Crystal	Symmetry	Theory	Averaged LO-phonon energy E_LO [meV]
defect zinc-blende Si₃P₄	-	DFT-r2SCAN	52
monoclinic BaP₃	No. 12	r2SCAN+rVV10 and r2SCAN	21
B1 calcium telluride	-	r2SCAN+rVV10 and r2SCAN	28
orthorhombic bismuth selenoiodide	No. 62	r2SCAN+rVV10 and r2SCAN	13
orthorhombic Sc₃AsO₇	No. 20	DFT-r2SCAN	76
cubic Y₄C₃	No. 220	DFT-r2SCAN	42
trigonal AgScS₂	No. 164	DFT-r2SCAN	30
tetragonal AgMg₂GaS₄	No. 121	DFT-r2SCAN	46
orthorhombic AgPtPS₂	No. 36	DFT-r2SCAN	26
Rb3Co(CN)6	P21/c	DFT-r2SCAN	16
orthorhombic lanthanum iodide	No. 63	r2SCAN+rVV10 and r2SCAN	18
tetragonal Ca₄BiAsO	No. 107	DFT-r2SCAN	31